Computed values

- TiAl2CaO6 [C2/c], conduction electrons: r²SCAN+SOC (remark: The electrons are so heavy that they may hop rather than move in bands, which the calculation assumes) Seebeck coefficient S at T = 300 K and doping concentration 1e+18 cm⁻³ -787 μV/K, Seebeck coefficient S at T = 300 K and doping concentration 1e+19 cm⁻³ -588 μV/K, Seebeck coefficient S at T = 300 K and doping concentration 1e+20 cm⁻³ -391 μV/K, Seebeck coefficient S at T = 300 K and doping concentration 1e+21 cm⁻³ -197 μV/K
- AlSrSiN3 [P21]: r2SCAN (remark: signs depend on the cell's orientation) piezoelectric matrix element e34 (stress-charge form) 0.27 C m⁻², piezoelectric matrix element e36 (stress-charge form) -0.30 C m⁻²
- AuYBaTe2Se [Cmcm]: r²SCAN+rVV10 (remark: has imaginary modes) softest phonon mode frequency (negative if unstable) -24 cm⁻¹, phonon cutoff frequency 190 cm⁻¹, maximum longitudinal phonon frequency at the Gamma point 190 cm⁻¹
- half-Heusler BiNiSc: HSE06+SOC undoped thermopower S at 300 K with relaxation time inversely proportional to the DOS 277 μV/K, undoped thermopower S at 600 K with relaxation time inversely proportional to the DOS 157 μV/K, undoped thermopower S at 900 K with relaxation time inversely proportional to the DOS 116 μV/K